Simulation summary

ordered Hf0.5Zr0.5O2 (space group #7), cobalt dopant on a hafnium site, polar o-phase, (001) planes stacked Hf/Zr/Hf/Zr, q = 0, spin state S = 5/2, local symmetry ~C1 by r2SCAN on HSE06 geometries (remark: a lower, rearranged state exists) → net unpaired spin on all cobalt atoms combined 3.13 electrons, net unpaired spin on all hafnium atoms combined 0.00 electrons, net unpaired spin on all oxygen atoms combined 1.87 electrons, net unpaired spin on all zirconium atoms combined 0.00 electrons
rutile TiO2 (space group P42/mnm), Co on Ti's site, charge -1, spin 2, about D2h symmetry by r2SCAN on HSE06 geometries (remark: the ground state is unsure) → net unpaired spin on all cobalt atoms combined 3.05 electrons, net unpaired spin on all oxygen atoms combined 0.86 electrons, net unpaired spin on all titanium atoms combined 0.08 electrons